Calculated properties

Within r2SCAN, a (100)-oriented monoclinic Br2Cl4Cs2Hf surface (space group C2/m, No. 12) (6.4 Å film) is found to have a surface energy of 0.12 J/m2. a (010)-oriented monoclinic Au2Ca3Sr4 surface (space group C2/m, No. 12) (8.3 Å film) was studied in HSE06 (remark: doubtful: it includes the strain energy of another functional's geometry), where its surface energy equals 0.44 J/m2. a (100)-oriented monoclinic Ag2In3 surface (space group C2/m, No. 12) (13.5 Å film) was studied in PBEsol, where its surface energy equals 0.52 J/m2. Within PBEsol, a (10-10)-oriented rhombohedral F6HfMn surface (space group R-3, No. 148) (6.7 Å film) is found to have a surface energy of 0.32 J/m2.